Simulation summary

amorphous Ta2O5 with 4.7 OH per nm², reaction O-H* + Hf(NEtMe)4 → O-Hf(NEtMe)3* + HNEtMe (Hf(NEtMe)4 = tetrakis(ethylmethylamido)hafnium), 1.27 nm² cell by HSE06-D3(BJ)//r2SCAN+rVV10 (remark: not checked against measurements; one patch of a glass that a learned potential made; the slab has a lower form) → reaction energy from the separated reactants to the adsorbed products -3.11 eV, reaction energy from the separated reactants to the separated products -2.08 eV, E_des of the gaseous product 1.03 eV
hydrogenated amorphous carbon (a-C:H) with 36% H (modelled as C96H54), one Xe atom, at one cell's lowest site, centred 2.79 Å from the nearest atom of the undisturbed glass, closest contact Xe to H 2.85 Å, at rest by r2SCAN+rVV10 (remark: the glass is a bond-switching model) → harmonic wavenumber ν̃ of the highest-frequency guest mode in a rigid glass matrix 60 cm⁻¹, guest harm. vib. freq. (2nd highest, glass fixed) 50 cm⁻¹, harmonic wavenumber ν̃ of the 3rd highest guest mode in a rigid glass matrix 40 cm⁻¹
OH-terminated amorphous InGaZnO4 (6.9 OH nm⁻²), C atom (bonded to 3 H and C) of intact adsorbed acetic acid, coverage 0.86 per nm² by HSE06 ΔSCF on r2SCAN+rVV10 geometries (remark: not checked against measurements; one small patch, and a learned potential made the glass; the surface is metastable, as it has a lower form) → C 1s core-electron binding energy shift (ΔCEBE) relative to C bound to 3 H and C in an isolated AcOH molecule -0.94 eV
gas-phase dissociative ionization e⁻ + Al(vinyl)Cl2 → AlCl2⁺ + C2H3 + 2 e⁻ by PBE0-D3(BJ)//ωB97X-D3(BJ) (remark: not checked against measurements) → 0 K thermochemical threshold energy 11.70 eV
reaction HCl* → Cl* + H* on Si-terminated CoSi2(111) precovered with 16.1 Si per nm², 1.12 nm² cell by optB88-vdW//rev-vdW-DF2 (remark: the same calculation in rev-vdW-DF2 missed its lab check on clean surfaces' barriers) → reaction barrier measured from the adsorbed reactant 0.28 eV, reverse activation barrier from the separately adsorbed products 1.80 eV, transition-state energy relative to the gas-phase reactant 0.05 eV, change in apparent activation energy relative to the clean surface, both measured from the gas phase 0.04 eV
amorphous TiO2 surface with an OH density of 4.1 nm⁻², reaction Ru(tmm)(CO)3 → Ru(tmm)(CO)2* + CO (Ru(tmm)(CO)3 = tricarbonyl(trimethylenemethane)ruthenium) at a full inhibitor layer of butanethiol (bound by BuSH + OH* → C4H9S* + H2O; 2.7 per nm²), less one molecule per cell,, 1.46 nm² cell, gas at 10 Pa by transition-state theory on r2SCAN+rVV10 (remark: not checked against measurements; from a constrained structure, not a true saddle; one patch of a glass that a learned potential made; with estimated vibrations) → log10 of the site-normalized net reaction rate in s⁻¹ at 150 °C, with competing channels neglected -14.9, log10 of the site-normalized net reaction rate in s⁻¹ at 250 °C, with competing channels neglected -12.2, log10 of the site-normalized net reaction rate in s⁻¹ at 350 °C, with competing channels neglected -10.4
rock salt AlN with Yb on 16.7% of the cation sites, stress-free, one quasi-random Al40Yb8N48 cell by LDA (remark: not checked against measurements) → a 4.170 angstrom
the gas-phase reaction GaMe2(NiPr2) → GaMe2(NHiPr) + propene by ωB97M-V//PBE0-D3(BJ) (remark: not checked against measurements) → reaction enthalpy ΔHr at T = 298 K 61.9 kJ/mol, ΔG_rxn at 298 K and 1 bar 4 kJ/mol, ΔG_rxn at 500 K and 1 bar -35 kJ/mol, ΔG_rxn at 700 K and 1 bar -74 kJ/mol